Computed values

AuTeI in P21/c, #14 by r²SCAN+rVV10 => electrons per atom (filled shells, Au 5d) 9.5, band centre from the valence band top (filled shells, Au 5d) -4.17 eV, electrons per atom (filled shells, Te 5s) 1.9, band centre from the valence band top (filled shells, Te 5s) -11.15 eV, electrons per atom (filled shells, Te 5p) 4.1, band centre from the valence band top (filled shells, Te 5p) -2.86 eV
Y8Ge3Se3S in R-3m, #166 by r²SCAN+rVV10 => resistivity times mean free path along worst axis 39.9 ×10⁻¹⁶ Ω m²
BaMg30NiO32 in P4/mmm, #123 by r²SCAN+U => calculated band gap 3.5 eV
BaInPbH in P3m1, #156 by r²SCAN+rVV10 => quadrupole coupling size (H) 0.022 MHz, highest NQR line (H) 0.016 MHz